We ran HSE06 on Sc₅Si₃ (P6₃/mcm) and found that its D(E) averaged from about 0.4 eV below to about 0.4 eV above EF is 0.432 states/eV per atom.

When a neutral hydrogen interstitial in Ba₆Na₁₆N (Im3̄m) (46-atom supercell) is calculated with SG4, the D(E) averaged from about 0.4 eV below to about 0.4 eV above EF is 0.761 states/eV per atom.